According to HLE17, SrPbHgO<sub>2</sub>Cl<sub>2</sub> [No. 8] (cell parameters taken from BaPbHgO<sub>2</sub>Cl<sub>2</sub>) has a computed E<sub>gap</sub> of 3.6 eV.

At the LDA level, KNaSr<sub>2</sub>Cl<sub>6</sub> [No. 146] ((10-10) in-plane biaxial strain of -1.6%) (remark: doubtful) shows a reciprocal of the direction-averaged inverse hole effective mass of 1.549 m_e.